Simulation summary

GeSb2Te4 (space group R3m), Sn substituting for Sb (site 2 of 2), 1 in 8 | r2SCAN+rVV10 | calculated largest energy gap near the Fermi level: 0.260 eV | calculated HOMO-LUMO gap: 0.000 eV
KInTe2 (space group I4/mcm), Pb substituting for In, 1 in 8 | HSE06 | calculated largest energy gap near the Fermi level: 0.684 eV | calculated HOMO-LUMO gap: 0.198 eV | maximum site-projected spin moment: 0.111 μB
Cd8S5Se3 (space group P3m1), point defect Br_S (site 3 of 5), 1 in 15 | PBEsol | calculated largest energy gap near the Fermi level: 0.518 eV | calculated HOMO-LUMO gap: 0.000 eV
SnSi7C8 (space group F-43m), point defect As_C (next to 4 Si), 3.12% As | r2SCAN+D3(BJ)-ATM | calculated largest energy gap near the Fermi level: 1.439 eV | calculated HOMO-LUMO gap: 0.000 eV
Sc3Zn2InO8 (space group Cm), neutral point defect V_Sc (site 1 of 3), 28-atom cell | PBEsol | calculated largest energy gap near the Fermi level: 2.379 eV | calculated HOMO-LUMO gap: 0.000 eV
PbGeO3 (space group R-3c), neutral point defect V_O, 40-atom cell | PBEsol | calculated largest energy gap near the Fermi level: 0.916 eV | calculated HOMO-LUMO gap: 0.916 eV; vs experimental value: PbGeO3 (phase not stated): optical gap = 3.94 eV (powder, nanostructure, flower-like microstructures of nanorods 100-300 nm wide, optical absorption edge)
CuPt-ordered InAlP2 (space group R3m) | HSE06@PBE | calculated largest energy gap near the Fermi level: 2.039 eV | calculated HOMO-LUMO gap: 2.039 eV; vs experimental value: Al0.5In0.5P (alloy, F-43m): smallest direct gap = 2.61 eV (film, 6e+17 carriers per cm³, p-type cladding layer in laser structure, photoreflectance)
In2AlAs3 (space group P3m1) | LAK | calculated largest energy gap near the Fermi level: 1.129 eV | calculated HOMO-LUMO gap: 1.129 eV
Y2Zr2O7 (space group Fd-3m), neutral Zr vacancy, 44-atom cell | rev-vdW-DF2 | calculated largest energy gap near the Fermi level: 2.215 eV | calculated HOMO-LUMO gap: 0.000 eV
KCaCO3F (space group P-6m2), point defect Na_K, 1 in 4 | HSE06@PBE | calculated largest energy gap near the Fermi level: 6.075 eV | calculated HOMO-LUMO gap: 6.075 eV
W4S3Se5 (space group Pm), neutral point defect S_W (site 2 of 4), 24-atom cell | PBE+D3(BJ) | calculated largest energy gap near the Fermi level: 0.346 eV | calculated HOMO-LUMO gap: 0.000 eV
Sn2PtS4Se2, point defect Sb_Se in a sheet, 1 in 6 | RPBE | calculated largest energy gap near the Fermi level: 1.086 eV | calculated HOMO-LUMO gap: 0.000 eV
TiSiC2 (space group R3m), neutral point defect Si_Ti, under -1% of biaxial strain in the (0001) plane (on the ordered crystal's own axes), 64-atom cell | PBEsol | calculated largest energy gap near the Fermi level: 1.225 eV | calculated HOMO-LUMO gap: 1.225 eV
AlGa2As3 (space group Cm), neutral As vacancy (next to 2 Al and 2 Ga), 36-atom cell | PBEsol (remark: doubtful: it relaxed to a cell whose proportions differ from the given one's by over 8%) | calculated largest energy gap near the Fermi level: 0.224 eV | calculated HOMO-LUMO gap: 0.000 eV
Ag10SbPS8 (space group Cm), neutral Cu interstitial, 40-atom cell | PW91 | calculated largest energy gap near the Fermi level: 0.497 eV | calculated HOMO-LUMO gap: 0.000 eV
InGa2AlO6 (space group R3), neutral point defect Al_In, 40-atom cell | PBE0@PBE | calculated largest energy gap near the Fermi level: 4.752 eV | calculated HOMO-LUMO gap: 4.752 eV
half-Heusler TiPtSn, point defect Sc_Ti, 1 in 8 | r2SCAN+rVV10 | calculated largest energy gap near the Fermi level: 0.852 eV | calculated HOMO-LUMO gap: 0.000 eV
GeSi3O8 (space group Immm), point defect Fe_Si (site 1 of 2), 1 in 9 | PBEsol | calculated largest energy gap near the Fermi level: 0.790 eV | calculated HOMO-LUMO gap: 0.462 eV
Ge3Si7 (space group Cm), neutral Ge-on-Si antisite (site 4 of 7), 30-atom cell | PBE | calculated largest energy gap near the Fermi level: 0.645 eV | calculated HOMO-LUMO gap: 0.645 eV; vs experimental value: Si0.70Ge0.30 (alloy, amorphous): optical gap = 1.5 eV (film, hydrogenated (a-Si1-xGex:H))
Zn15InS16 (space group P3m1) | r2SCAN+D3(BJ)-ATM (remark: doubtful: the moment doesn't fit the electron count, so bands are partly filled on this k-mesh) | calculated largest energy gap near the Fermi level: 2.022 eV | calculated HOMO-LUMO gap: 0.000 eV
MgZn5O6 (space group P3m1), point defect Ag_Zn (site 2 of 5), 1 in 15 | PBE0 | calculated largest energy gap near the Fermi level: 1.825 eV | calculated HOMO-LUMO gap: 0.000 eV | maximum site-projected spin moment: 0.280 μB
Na2MoO4 (space group Fd-3m), Ta substituting for Mo, 1 in 8 | HSE03 | calculated largest energy gap near the Fermi level: 4.724 eV | calculated HOMO-LUMO gap: 0.592 eV | net spin magnetization integrated over the cell: 1 μB | maximum site-projected spin moment: 0.230 μB; vs experimental value: undoped Na2MoO4 (Fd-3m): optical gap = 4.57 eV (absorption edge from [F(R)hv]^2 plot, UV-Vis diffuse reflectance)
Mo2SSe2Te (space group P3m1), neutral point defect Se_Te, 24-atom cell | HSEsol | calculated largest energy gap near the Fermi level: 0.885 eV | calculated HOMO-LUMO gap: 0.885 eV
InAl2N3 (space group P21), point defect Sn_In, 1 in 4 | r2SCAN | calculated largest energy gap near the Fermi level: 1.746 eV | calculated HOMO-LUMO gap: 0.000 eV
CdZn5O6 (space group P3m1) | HSE06@PBE | calculated largest energy gap near the Fermi level: 1.736 eV | calculated HOMO-LUMO gap: 1.736 eV
PbCl2, point defect Te_Cl in a sheet, 12.5% Te | HSE06 | calculated largest energy gap near the Fermi level: 2.331 eV | calculated HOMO-LUMO gap: 0.636 eV | net spin magnetization integrated over the cell: 1 μB | maximum site-projected spin moment: 0.414 μB
K2SbNbO6 (space group Pmm2) | WC | calculated largest energy gap near the Fermi level: 0.444 eV | calculated HOMO-LUMO gap: 0.444 eV
Al5PAs4 (space group I-4m2) | optB88-vdW | calculated largest energy gap near the Fermi level: 1.566 eV | calculated HOMO-LUMO gap: 1.566 eV
Mg3CdF8 (space group P2/m) | PBE+D3(BJ) | calculated largest energy gap near the Fermi level: 4.774 eV | calculated HOMO-LUMO gap: 4.774 eV
ZnInAlO4 (space group R3m), neutral point defect In_Al, 49-atom cell | r2SCAN | calculated largest energy gap near the Fermi level: 2.268 eV | calculated HOMO-LUMO gap: 2.268 eV
nevskite (BiSe) (space group P-3m1) | B3LYP | calculated largest energy gap near the Fermi level: 0.620 eV | calculated HOMO-LUMO gap: 0.620 eV
Mg4TeSe3 (space group R3m), As substituting for Se (site 1 of 3), under -3% of biaxial strain in the (0001) plane (on the ordered crystal's own axes), 1 in 12 | r2SCAN (remark: doubtful: the moment doesn't fit the electron count, so bands are partly filled on this k-mesh) | calculated largest energy gap near the Fermi level: 2.097 eV | calculated HOMO-LUMO gap: 0.000 eV